Calculated properties

formula, space group, system, functional, remark, result
"adlayer of 1,5-cyclooctadiene on the Ir(100) surface", -, "1.86 nm² cell, cod: 1,5-cyclooctadiene", rev-vdW-DF2, not checked against measurements; at best metastable in rev-vdW-DF2, "E_ads per adsorbate at 2.1 nm⁻² (average, negative = bound) -2.44 eV"
reaction SiH3CH3* → CH3* + SiH3* on Si-terminated tetragonal MoSi2(112) precovered with 3.6 (Cp) per nm², -, lateral cell area: 1.65 nm², optB88-vdW//rev-vdW-DF2, "not checked against measurements; the layer rearranges into a higher form than its reference, and a lower one may exist; the search may have missed a lower arrangement of the layer", ΔE_rxn (species adsorbed separately) 0.09 eV
β-Si3N4(0001) with NH2 and NH coverages of 6.0 and 6.0 nm⁻², -, "band of the antisymmetric N-H stretch of hydrogen-bonded NH2 bonded to Si (one mode per cell) at the reacting site after the step N-H* + RuCp2 → N-Ru(C5H5)* + CpH, A_cell = 1.5 nm²", rev-vdW-DF2, the product may have lower forms, average length of the stretching bonds 1.021 Å
C, No. 227, "substitutional Ag (Ag_C), charge -1, spin 1, about C3v symmetry, nucleus: C with 4 C at 1.52 to 1.55 Å, 3.93 Å from the atom with the most spin, mean of 6 alike", PBEsol on HSE06 geometries, -, isotropic HFCC for ¹³C 17.1 MHz; ¹³C anisotropic hyperfine parameter b (A∥ = a + 2b) 1.85 MHz; site spin magnetisation (Voronoi-cell integration) 0.031 electrons
α-cristobalite SiO2(101) with 4.9 single silanols per nm², -, "reaction O-V(NEtMe)3* → O-V(NEtMe)(NMeCHMe)* + HNEtMe (hydrogen transfer between ligands; following O-H* + V(NEtMe)4 → O-V(NEtMe)3* + HNEtMe; the grafted V is bonded to one O of the surface), 1.63 nm² cell", r2SCAN+rVV10, -, net charge of the reacting V atom from Bader analysis of the transition state 1.91 e; net charge of the reacting C atom from Bader analysis of the transition state 0.09 e; net charge of the reacting H atom from Bader analysis of the transition state 0.32 e; net charge of the reacting N atom from Bader analysis of the transition state -1.19 e
a-Ga-Zn-O (cation ratio Ga:Zn = 2:1), -, "Ga atom (bonded to 5 O at 1.86 to 2.15 Å), no defects, quench #5", LAK on r2SCAN geometries, such values missed their lab check; a learned potential made the glass, ⁷¹Ga quadrupole coupling C_Q (eQV_zz/h) -8.3 MHz
"near-interfacial V_O defect with one N atom added, a-SiO2 on a-InGaZnO4", -, 1.3 Å into the a-InGaZnO4 from interface 1, HISS, one site in one model; the passivant doesn't stay bonded at the defect; includes a wider rearrangement of the stack; an unsure charge correction; the same calculation in HSE06 missed its lab check, (+5/0) charge transition level above the a-InGaZnO4 VBM 2.43 eV; (+4/0) charge transition level above the a-InGaZnO4 VBM 2.43 eV
"CoSi2(111) (bare, Si-Co-Si termination)", -, "O atom (bonded to Mo, and to Si of the surface) of intact adsorbed MoOCl4, at a coverage of 0.91/nm²", r2SCAN+rVV10, "partly dissociated, with a bond stretched by over 18%; at best metastable, as a reacted form is lower", length of the O–Mo bond 1.90 Å; bond length between adsorbate O and surface Si 1.66 Å; Δz above the uppermost heavy atom of the adsorbate-free surface 1.6 Å